Simulation summary

Formula & Symmetry & Functional & Pugh ratio (K/G) & Speed of sound (longitudinal) [km/s] & Transverse wave speed cT [km/s] & Average sound speed v_avg [km/s] & Debye temperature [K] & Lower limit of lattice thermal conductivity [W/mK] & measured \\
\hline
51R-SiC & R3m & r2SCAN meta-GGA & 1.13 & 12.4 & 7.93 & 8.71 & 1191 & 3.3 & SiC (phase not stated): longitudinal speed of sound 12200 m/s (ceramic, ultrasonic pulse-echo), transverse speed of sound 7.27 km/s, Debye temperature 1150 K (300 K) \\